{"compound": "hydroxylated α-cristobalite SiO₂(101) (single silanols, 4.9 OH/nm²)", "system": "band of the O-H stretch of OH bonded to Hf (the 3rd highest in wavenumber of 3 such; one mode per cell) at the reacting site after the step O-Hf(NEtMe)(OH)2* + H2O → O-Hf(OH)3* + HNEtMe (earlier: Hf(NEtMe)4 binds at O-H and loses NEtMe as HNEtMe, then H2O replaces the grafted group's NEtMe with OH, releasing HNEtMe (twice)), cell area 1.6 nm²", "method": "DFT (PBEsol)", "remark": "the product may have lower forms", "bond length averaged over the stretching bonds [Å]": 0.973}
{"compound": "H/Si(100)-(2×1) at 1 ML coverage (one H on each dimerized Si)", "system": "band of the C-C stretch of CH bonded to two C and Ru (mixed with the bend of CH bonded to two C and Ru; the 3rd highest in wavenumber of 3 such; 2 modes per cell) at the reacting site after the step Si-H* + Ru(EtCp)(dmpd) → Si-Ru(EtCp)* + Hdmpd (dmpd = 2,4-dimethylpentadienyl), cell area 1.2 nm²", "method": "rev-vdW-DF2", "remark": "the product may have lower forms", "bond length averaged over the stretching bonds [Å]": 1.444}
{"compound": "amorphous Si3N4 with 4.3 F and 4.3 NH per nm²", "system": "band of the N-H stretch of NH bonded to two Si (2 modes per cell), 1.2 nm² cell", "method": "r2SCAN+rVV10", "remark": "one small patch, and a learned potential made the glass", "bond length averaged over the stretching bonds [Å]": 1.010, "Cartesian spring constant between the bonded atoms along the internuclear axis [eV/Å²]": 43.0}
{"compound": "a-InGaZnO₄ terminated by OH at an areal density of 6.9 nm⁻²", "system": "band of the C-C stretch of CH3 bonded to C (mixed with the rock of CH3 bonded to C; the higher in wavenumber of 2 such; one mode per cell) at the reacting site before the step O-AlMe(OiPr)* + H2O → O-Al(OH)(OiPr)* + CH4 (earlier: AlMe2(OiPr) monomer binds at O-H and loses Me as CH4), cell area 1.2 nm²", "method": "r2SCAN+rVV10", "remark": "one small patch, and a learned potential made the glass", "bond length averaged over the stretching bonds [Å]": 1.516, "Cartesian spring constant between the bonded atoms along the internuclear axis [eV/Å²]": 18.8, "contribution of the assigned motion to the band [%]": 58}